Computed values

PBEsol+SOC gives Cr₆GaPd (space group Pm3̄) a density of electronic states g(E) within roughly 0.2 eV on either side of the Fermi level of 0.954 states/eV per atom.